Simulation summary

Formula; Space group; System; Method; Shortest distance from Rh to the nearest Rh [Å]; Shortest distance from Rh to the nearest Ta [Å]; Shortest distance from Ta to the nearest Ta [Å]
cubic Ta; Im-3m; randomly distributed Rh_Ta substitutional defects, concentration of 12.0 per 100 host sites; DFT (PBEsol); 2.82; 2.67; 2.70